Computed values

- LiBaP (P6₃/mmc, #194), (112̄0) facet, 4.5-Å-thick slab: WC ionization potential (IP) 1.93 eV